Computed values

B11 TiAu (P4/nmm), -0.8% uniaxial strain along [001] by vdW-DF -> density of states within about 0.2 eV of the Fermi energy 0.550 states/eV per atom, average Fermi velocity 3.889 10⁵ m/s
TaTi (P4/nmm), +1.5% (100) biaxial strain by SCAN -> density of states within about 0.2 eV of the Fermi energy 1.699 states/eV per atom, average Fermi velocity 3.375 10⁵ m/s, total energy per atom referenced to zero strain 3.960 meV/atom, average in-plane stress (tensile positive) 2.505 GPa
ScFe2Ga4 (I4/mmm), at 8 GPa by MS1 -> density of states within about 0.2 eV of the Fermi energy 0.357 states/eV per atom, degree of spin polarisation around E_F -0.97 %, maximum atom-resolved spin moment 1.793 μ_B
CCr2O4Ti2Zr (Imm2), cell parameters taken from Cr2ZrTi2CN4 by DFT-PBEsol -> density of states within about 0.2 eV of the Fermi energy 0.640 states/eV per atom, degree of spin polarisation around E_F 25.24 %, maximum atom-resolved spin moment 2.008 μ_B
C2SiTi (R3m) by DFT-HSE06 -> density of states within about 0.2 eV of the Fermi energy 0.161 states/eV per atom
MnGeS3 (Cmcm) by LDA+U -> density of states within about 0.2 eV of the Fermi energy 0.443 states/eV per atom, degree of spin polarisation around E_F 44.30 %, maximum atom-resolved spin moment 4.027 μ_B
Mg2AgO6Br (R3) by DFT-PBEsol -> density of states within about 0.2 eV of the Fermi energy 0.874 states/eV per atom
Al4Pd5Y (P4/mmm), -0.75% [100] uniaxial strain by DFT-PBEsol (remark: doubtful) -> density of states within about 0.2 eV of the Fermi energy 0.396 states/eV per atom
Al3NiRu2 (P4/mmm) by rev-vdW-DF2+SOC -> density of states within about 0.2 eV of the Fermi energy 0.584 states/eV per atom
hcp Nb by GW (G0W0 from PBEsol) -> density of states within about 0.2 eV of the Fermi energy 1.346 states/eV per atom, average Fermi velocity 4.716 10⁵ m/s
cubic CoLaO3 by BLYP -> density of states within about 0.2 eV of the Fermi energy 0.896 states/eV per atom, degree of spin polarisation around E_F -79.74 %
AgLa2Tb (Imm2) by DFT-HSE06 (remark: not the ground state) -> density of states within about 0.2 eV of the Fermi energy 0.899 states/eV per atom, degree of spin polarisation around E_F -4.85 %, maximum atom-resolved spin moment 6.217 μ_B
In2SSn (Pmn2_1), cell parameters taken from In2SnSe by DFT-PBEsol -> density of states within about 0.2 eV of the Fermi energy 0.142 states/eV per atom
Ni4Si3Sr2 (I-4m2) by DFT (LDA) (remark: doubtful) -> density of states within about 0.2 eV of the Fermi energy 0.851 states/eV per atom
BIn2LaRu2 (P4/mmm) by BEEF-vdW -> density of states within about 0.2 eV of the Fermi energy 0.386 states/eV per atom
C4CrTiV2 (R3m), +0.75% (0001) biaxial strain by DFT-r2SCAN -> density of states within about 0.2 eV of the Fermi energy 0.526 states/eV per atom, total energy per atom referenced to zero strain 2.166 meV/atom, average in-plane stress (tensile positive) 4.720 GPa
Au2PbSb (P4/mmm) by rSCAN -> density of states within about 0.2 eV of the Fermi energy 0.437 states/eV per atom, average Fermi velocity 11.25 10⁵ m/s
AlPd2Sr2 (Fdd2), -1% (001) biaxial strain by DFT-PBEsol -> density of states within about 0.2 eV of the Fermi energy 0.535 states/eV per atom, total energy per atom referenced to zero strain 1.695 meV/atom, average in-plane stress (tensile positive) -1.007 GPa
BaSn2 (P6/mmm) by DFT-PBEsol -> density of states within about 0.2 eV of the Fermi energy 0.476 states/eV per atom
MAX-phase GaNTi2, +0.8% [1-100] uniaxial strain by r²SCAN+SOC -> density of states within about 0.2 eV of the Fermi energy 0.405 states/eV per atom
AlMn2 (I4/mmm), +1% (110) biaxial strain, out-of-plane dimension fixed by DFT-HSE06 -> density of states within about 0.2 eV of the Fermi energy 0.790 states/eV per atom, average Fermi velocity 3.165 10⁵ m/s, total energy per atom referenced to zero strain 3.257 meV/atom, average in-plane stress (tensile positive) 4.753 GPa
Co2GeNb (Fm-3m) by rMGGAC -> density of states within about 0.2 eV of the Fermi energy 0.342 states/eV per atom, average Fermi velocity 4.139 10⁵ m/s, degree of spin polarisation around E_F 88.63 %, maximum atom-resolved spin moment 1.465 μ_B
Ni2Te6V (C2/m), pressure: 6 GPa by BEEF-vdW -> density of states within about 0.2 eV of the Fermi energy 0.675 states/eV per atom, degree of spin polarisation around E_F 20.98 %, maximum atom-resolved spin moment 1.515 μ_B
V2Rh2In (I4/mmm) by r²SCAN+D3(BJ)-ATM -> density of states within about 0.2 eV of the Fermi energy 0.699 states/eV per atom
CaFe2B2 (I4/mmm), at 2 GPa by MS0 -> density of states within about 0.2 eV of the Fermi energy 0.266 states/eV per atom, degree of spin polarisation around E_F -41.28 %, maximum atom-resolved spin moment 1.089 μ_B
As2Zn (P-3m1) by DFT-r2SCAN -> density of states within about 0.2 eV of the Fermi energy 0.340 states/eV per atom, average Fermi velocity 9.271 10⁵ m/s
Ag3Ba2NiSi2 (P3m1) by optB86b-vdW -> density of states within about 0.2 eV of the Fermi energy 0.453 states/eV per atom
Ca2IrNi3P4 (P-4m2), pressure: 8 GPa by DFT-r2SCAN -> density of states within about 0.2 eV of the Fermi energy 0.491 states/eV per atom
AlNi2Ta (P4/mmm) by DFT-PBEsol -> density of states within about 0.2 eV of the Fermi energy 0.683 states/eV per atom, polycrystalline shear modulus in the Voigt-Reuss-Hill approximation 83.41 GPa, VRH Young's modulus 219.7 GPa, stiffness matrix element C11 262.6 GPa, stiffness matrix element C12 170.7 GPa, stiffness matrix element C13 163.2 GPa
CrFeRu2Ta2 (C2/m), +3% [100] uniaxial strain by DFT-PBEsol -> density of states within about 0.2 eV of the Fermi energy 1.080 states/eV per atom, degree of spin polarisation around E_F -12.38 %, maximum atom-resolved spin moment 1.375 μ_B, total energy per atom referenced to zero strain 11.77 meV/atom, tension-positive uniaxial stress 8.690 GPa
MoSe6Ti3 (R-3), cell parameters taken from Zr3MoSe6 by DFT-PBEsol -> density of states within about 0.2 eV of the Fermi energy 0.680 states/eV per atom, degree of spin polarisation around E_F -11.98 %, maximum atom-resolved spin moment 1.167 μ_B
InPd3 (Pm-3m), +3.6% (110) biaxial strain by DFT-r2SCAN -> density of states within about 0.2 eV of the Fermi energy 0.733 states/eV per atom, average Fermi velocity 3.823 10⁵ m/s, total energy per atom referenced to zero strain 27.11 meV/atom, average in-plane stress (tensile positive) 7.358 GPa